Simulation summary

Task: estimate the r2SCAN result for an In atom (neighbours O at 2.07, 2.17, 2.20, 2.24 and 2.32 Å; nearest metal Ga at 3.09 Å; 2.11 Å from the defect) at an O vacancy (charge +1; the missing O was bonded to 2 In and 2 Ga; nearest metals Ga at 1.9 Å, In at 2.1 Å, Ga at 2.5 Å, In at 2.6 Å and Ga at 3.4 Å) in underdense amorphous InGaZnO4 of density 5.53 g/cm³ (remark: not checked against measurements; a learned potential made the glass; this method's Ga and In couplings were 30 to 70% too small in two measured radicals; the isotropic part lacks core polarization; this form is never the stable one in HSE06).
Answer: isotropic ¹¹⁵In hyperfine coupling 949 MHz, principal ¹¹⁵In hyperfine value (smallest in size) 914 MHz, principal ¹¹⁵In hyperfine value (middle in size) 916 MHz and principal ¹¹⁵In hyperfine value (largest in size) 1016 MHz